Compound; Symmetry; Theory; Result
Mn6Sn6Zr; P6/mmm; r2SCAN; "quadrupole coupling size (Mn) 26.7 MHz; highest NQR line (Mn) 7.86 MHz"
Ba2F8Th; I4/mmm; r2SCAN; "quadrupole coupling size (Th) 898 MHz; highest NQR line (Th) 269 MHz; field gradient Vzz (F) 2.27 ×10²¹ V/m²; field gradient's asymmetry (F) 0.72"